r2SCAN+rVV10 gives Sn2PtTe6 (space group P-3m1) (-3.6% biaxial strain in the (10-10) plane, other dimensions held) (remark: doubtful) a strain-induced change in total energy of 23.04 meV per atom.